First-principles data

## Ca₄NiO₅ (Imm2, #44)
r2SCAN+U results
maximum local moment m_max: 1.65 μB
saturation magnetization: 0.00 T
magnetic energy difference ΔE = E_other − E_FM (lowest-energy other order): -30 meV per magnetic atom

## Ac₂W₂O₇ (I4₁/a, #88)
r2SCAN+U results
maximum local moment m_max: 1.02 μB
saturation magnetization: 0.29 T
magnetic energy difference ΔE = E_other − E_FM (lowest-energy other order): 15 meV per magnetic atom

## Cu4FeGaRh4O11 (P3m1)
r2SCAN+U results
remark: the magnetic order is undecided
maximum local moment m_max: 3.61 μB
saturation magnetization: 0.00 T

## KNiO2 (C2/m)
r2SCAN+U results
remark: the magnetic order is undecided
maximum local moment m_max: 0.83 μB
saturation magnetization: 0.17 T
magnetic energy difference ΔE = E_other − E_FM (lowest-energy other order): 0.0 meV per magnetic atom

## Cu₂FeRh₃O₇ (R3m, #160)
r2SCAN+U results
remark: the magnetic order is undecided
maximum local moment m_max: 3.65 μB
saturation magnetization: 0.00 T

## ZrMn2Pd3 (P-3m1)
DFT (r2SCAN) results
maximum local moment m_max: 4.21 μB
saturation magnetization: 0.35 T
magnitude of the spin polarisation of the Fermi-level density of states: 71 %
magnetic energy difference ΔE = E_other − E_FM (lowest-energy other order): -126 meV per magnetic atom

## Mn₃FeGe₃ (C2/m, #12)
DFT (r2SCAN) results
maximum local moment m_max: 3.53 μB
saturation magnetization: 1.30 T
magnitude of the spin polarisation of the Fermi-level density of states: 16 %
magnetic energy difference ΔE = E_other − E_FM (lowest-energy other order): 12 meV per magnetic atom

## SrTiO₂ (R-3m, #166)
r2SCAN+U results
maximum local moment m_max: 1.25 μB
saturation magnetization: 0.00 T
magnetic energy difference ΔE = E_other − E_FM (lowest-energy other order): -121 meV per magnetic atom